formula  case  functional  remark  result
MoSi<sub>2</sub> deposited by thermal ALD (MoCl<sub>4</sub> pulse, then SiHCl<sub>3</sub> pulse, then H<sub>2</sub> pulse) on Mo/Si-terminated tetragonal MoSi<sub>2</sub>(110)  doses: 10 Pa for 2 s then 100 Pa for 10 s then 100 Pa for 10 s, with 5 s purges  a mean-field microkinetic model on optB88-vdW//rev-vdW-DF2 (worse than guessing on published processes)  this model missed its lab check; some by-products' volatility is assumed; self-limited growth  net Mo growth per cycle (200 °C) 4.7 atoms/nm²; net Si growth per cycle (200 °C) 9.3 atoms/nm²
thermal ALD of Mo on Mo(111) from Mo(CH2CHCH2)Cp(CO)2, then O2  doses: 10 Pa for 2 s then 100 Pa for 10 s, with 5 s purges  a mean-field microkinetic model on optB88-vdW//rev-vdW-DF2 (worse than guessing on published processes)  this model missed its lab check; the growth of metal is probably false, as such processes give oxides; the precursor already loosens a ligand as it lands; the model has no sink for the precursor's carbon, so any that stays limits growth; saturation is unsure, as dense layers rebuild the surface; no growth of Mo, with solid MoO2 favoured; that may be false, as this functional puts deposition too far uphill  net Mo growth per cycle (100 °C) 0.00 atoms/nm²; net Mo growth per cycle (200 °C) 0.00 atoms/nm²